First-principles data

Within HSE, the fluorine-aluminum pair (F(i)–Al(Zr)) in m-ZrO2 (charge -1, spin 1/2, about C1 symmetry, nucleus: Zr with 8 O at 2.05 to 2.36 Å, 2.23 Å from the atom with the most spin) (remark: this charge is never the stable one; the isotropic part lacks core polarization) is found to have an axial hyperfine parameter b of ⁹¹Zr (defined by A∥ = a + 2b) of 0.41 MHz.